Calculated properties

formula	symmetry	method	remark	result
I4/mcm W5Si3(110) on F-43m AlP(110)	-	r2SCAN+rVV10	-	minimum atom–atom distance between film and substrate 2.33 Å; potential step due to the interface dipole -0.136 eV
P-4m2 Ga2AsP(100) [zincblende (110)] on Cmcm BaCu4S3(011)	-	r2SCAN+rVV10	-	separation work 0.814 J m-2; minimum atom–atom distance between film and substrate 2.15 Å; potential step due to the interface dipole 0.876 eV
Al₀.₆₈₇₅In₀.₃₁₂₅P/Al₀.₈₁₂₅Ga₀.₁₈₇₅As₀.₇₅P₀.₂₅ heterojunction, (001) orientation, at the in-plane lattice constant of Al₀.₇₅Ga₀.₂₅As	-	HSE06 with spin–orbit coupling	-	CBO (Al0.8125Ga0.1875As0.75P0.25 relative to Al0.6875In0.3125P) 0.113 eV; VBO (Al0.6875In0.3125P relative to Al0.8125Ga0.1875As0.75P0.25) -0.264 eV; computed band gap of Al0.6875In0.3125P 2.07 eV; computed band gap of Al₀.₈₁₂₅Ga₀.₁₈₇₅As₀.₇₅P₀.₂₅ 1.92 eV
bcc Nb (110) on hexagonal Zr (0001)	-	r2SCAN+rVV10	-	separation work 3.96 J m-2; minimum atom–atom distance between film and substrate 2.72 Å; contact potential difference V_CPD 0.302 eV
P6/mmm BaAg5(11-21) on P21/m Pt6Si5(001)	-	r2SCAN+rVV10	-	separation work 2.16 J m-2; minimum atom–atom distance between film and substrate 2.58 Å; contact potential difference V_CPD -1.89 eV
cubic La (111) on hexagonal WSe₂ (0001)	-	r2SCAN+rVV10	-	minimum atom–atom distance between film and substrate 3.00 Å; potential step due to the interface dipole -1.07 eV
cubic CdSe (111)A deposited on trigonal CaZn₂As₂ (0001)	-	r2SCAN+rVV10 with HSE06 band edges	-	VBO (CdSe relative to CaZn₂As₂) -1.16 eV; CBO (CdSe relative to CaZn₂As₂) -0.987 eV
monoclinic HfSe₃ (001) on rhombohedral Ga₂O₃ (01-12)	-	r2SCAN+rVV10	-	separation work 0.421 J m-2; minimum atom–atom distance between film and substrate 2.95 Å; potential step due to the interface dipole -0.648 eV
Sr2YSbO6	P21/c	r2SCAN meta-GGA	-	heat of formation -2.94 eV per atom
V (110) bonded to TiO₂ (110) (rutile structure)	-	r2SCAN+rVV10	-	interlayer distance at the interface 1.17 Å
fcc Cu (111) on hexagonal ZnS (0001)A	-	r2SCAN+rVV10	this method failed a lab check: work of separation	separation work 1.31 J m-2
cubic MgS (100) on cubic SrO (100)	-	r2SCAN+rVV10	-	separation work 1.09 J m-2; minimum atom–atom distance between film and substrate 2.42 Å; potential step due to the interface dipole 3.12 eV